Benchmark for TlYTe2 (R-3m)

Density
- calculated, r2SCAN+rVV10: 6.68 g/cm³
- calculated, PBEsol: 6.911 g/cm³
- calculated, HSE06: 6.52 g/cm³
- calculated, r2SCAN: 6.51 g/cm³
- measured: 6.49 g/cm³ (α-NaFeO2 type, X-ray density)

Lattice constant a
- calculated, PBEsol: 4.36 Å
- calculated, HSE06: 4.443 Å
- calculated, r2SCAN: 4.45 Å
- measured: 4.47 Å (α-NaFeO2 type)

Lattice constant c
- calculated, HSE06: 24.5 Å
- calculated, PBEsol: 24.01 Å
- calculated, r2SCAN: 24.46 Å
- measured: 24.32 Å (α-NaFeO2 type)